According to r2SCAN, SrCaMgAsSb [Cmc2₁, #36] has a computed smallest direct gap of 1.505 eV.
According to HSE06, a neutral Al vacancy (next to 2 Al and 3 Ni) in Y3NiAl3 [P-1] (28-atom cell) has a density of states within about 0.4 eV of the Fermi level of 0.613 states/eV per atom.
At the r2SCAN level, BiNbO₄ [I4₁/a, #88] shows an electron effective mass of 1.01 m_e.
At the PBEsol level, Cs₃K₂LiBi₂ [R-3m, #166] (remark: doubtful) shows a mean electronic relative permittivity of 8.048 and a long-wavelength refractive index (mean over directions) of 2.837.
According to r²SCAN+SOC, a Sb atom occupying an As lattice site (Sb_{As}) (6-fold site) in SrCaZnAs₂ [Cmc2₁, #36] (sublattice concentration 1/12) has a substitution energy of 0.55 eV.
At the HSE06+D3(BJ) level, Hf₂Zr₂TiS₁₀ [Cm, #8] shows a computed widest gap near the Fermi level of 1.392 eV and a computed gap between filled and empty levels of 1.392 eV.
At the r2SCAN level, Sn₂Si₅C₄Ge₃ [Cm, #8] shows a density of states within about 0.4 eV of the Fermi level of 0.101 states/eV per atom, a shear modulus (Hill average) of 75.04 GPa, a Young's modulus (Hill average) of 186.3 GPa, a Poisson's ratio (Hill average) of 0.241 and a Vickers hardness (empirical estimate) of 11.33 GPa.
According to r2SCAN, a Cd atom occupying an Al lattice site (Cd_{Al}) (4-fold site) in Ba₅InAl₅ [P-6m2, #187] (sublattice concentration 1/15) (remark: doubtful: the cells may differ in a second way, such as a distortion that only some of them made, so their differences needn't come from the stated change) has a substitution energy of 0.08 eV.
At the PBEsol level, a Mn atom occupying a Si lattice site (Mn_{Si}) (site 2 of 3) in ordered Ge₀.₈₁₂₅Si₀.₁₈₇₅ [Cm, #8] (sublattice concentration 1/12) (remark: doubtful: the moment doesn't fit the electron count, so bands are partly filled on this k-mesh) shows a net spin moment of the cell of 3.183 μB and a largest spin moment on one atom of 3.178 μB.
At the LDA level, Sc₁₅MoN₁₆ [Im-3m, #229] shows a density of states within about 0.4 eV of the Fermi level of 0.197 states/eV per atom.
At the HSE06 level, KCaBrI2 [P21/m] shows a computed band gap of 5.15 eV.
At the HSE06+D3(BJ) level, Te substituting for S (site 4 of 6) in ZrSn4S6Se4 [P3m1] (1 in 18) shows a computed widest gap near the Fermi level of 1.209 eV and a computed gap between filled and empty levels of 1.209 eV.